r²SCAN+rVV10 gives Na substituting for Ni in L12 PtNi3 [Pm-3m] (1 in 24) an electronic DOS in a window of about ±0.4 eV centered on the Fermi energy of 1.080 states/eV per atom, a spin polarisation near the Fermi level of -70.99 %, a net μ<sub>spin</sub> per cell of 21.97 μB and a maximum local spin moment of 0.996 μB. r²SCAN gives orthorhombic As4 Cu1 Ge3 [Pmn2<sub>1</sub>] an electronic DOS in a window of about ±0.4 eV centered on the Fermi energy of 0.346 states/eV per atom. BEEF-vdW predicts that monoclinic Co1 Ir2 Mn3 Si6 [C2/m] has an electronic DOS in a window of about ±0.4 eV centered on the Fermi energy of 0.388 states/eV per atom and a mixing energy relative to MnCoSi<sub>2</sub> and MnIrSi<sub>2</sub> in the P4/mmm structure of 9.779 meV per atom. HSE predicts that a neutral Se vacancy (site 3 of 7) in NbW3Se7Te [P3m1] (48-atom cell) has an electronic DOS in a window of about ±0.4 eV centered on the Fermi energy of 0.247 states/eV per atom. GGA-PBEsol predicts that monoclinic Co1 O4 Sb1 [C2/c] has a calculated E<sub>gap</sub> of 0.00 eV. LDA (VWN) gives a Pd-on-Sn substitution (Pd<sub>Sn</sub>) in Cu3Au-type Pt<sub>3</sub>Sn (1 out of 8) an electronic DOS in a window of about ±0.4 eV centered on the Fermi energy of 0.630 states/eV per atom. r²SCAN+SOC gives a Ti-on-Sc substitution (Ti<sub>Sc</sub>) in tetragonal Hf1 Ir2 Sc1 [P4/mmm] (1 out of 8) an electronic DOS in a window of about ±0.4 eV centered on the Fermi energy of 0.570 states/eV per atom. r²SCAN+rVV10 gives rhombohedral Bi1 K1 S1 Se1 [R3m] (remark: doubtful) a directionally averaged hole effective mass (harmonic mean) of 1.609 m₀.